DFT results

| Compound | Space group | Case | Method | Result |
|---|---|---|---|---|
| semseyite (Pb9Sb8S21) | - | [100], [010] shear strain component = +2.25% | PET-OMat-S (machine-learned potential) | E_strained − E_unstrained 0.756 meV/atom; τ 0.382 GPa |
| As1 Se4 Tl3 Zn1 | P1, no. 1 | -0.5% (001) biaxial strain | PBEsol | E_strained − E_unstrained 0.258 meV/atom; average in-plane normal stress (+ tensile, − compressive) -0.261 GPa |